First-principles data

formula  symmetry  case  method  electron affinity [eV]  experiment
aluminium selenate (Al2(SeO4)3)  No. 148  (01-12) surface, top layer half a layer of O, then half a layer of O and O, from the bulk band edges  r2SCAN meta-GGA  5.2  -
AlGeTe3  P-31m  (10-11) surface, ending in Te over Ge, from the bulk band edges  HSE06 hybrid DFT  4.1  -
CoFeO(PO4)  No. 62  (001) surface, top layer 2 O, then Fe, from the bulk band edges  HSE06 hybrid DFT  4.0  -
(001) Mg4W2O9 surface  No. 15  top layer Mg, then 3 O, from the bulk band edges  r2SCAN+U  1.7  -
(001) K2HgCl4·H2O surface  No. 55  top layer 2 H, then 2 Cl, from the bulk band edges  r2SCAN meta-GGA  3.8  -
(0001) α-germanium(IV) nitride surface  -  top layer 3 N, then Ge3N, from the bulk band edges  r2SCAN meta-GGA  4.2  -
(21-30) wurtzite aluminium antimonide surface  -  top layer AlSb, then AlSb, from the bulk band edges  r2SCAN+rVV10  3.5  AlSb (zincblende, F-43m): electron affinity 3.65 eV
(010) Sr2C3 surface  No. 43  top layer Sr, then C, from the bulk band edges  HSE06 hybrid DFT  0.7  -